We ran rev-vdW-DF2 on the reaction SiH3Cl* → SiH2Cl* + H* on Si-terminated Mo3Si(110) precovered with 3.0 CO per nm² (1.35 nm² cell) and found that its silicon-hydrogen distance in the activated complex (bond being broken) is 2.31 Å, its absolute value of the transition-state imaginary frequency, frozen slab is 406 cm^-1, its q_Bader(ads) at the TS is -0.53 e and its zero-point energy correction to the forward activation energy is -0.07 eV.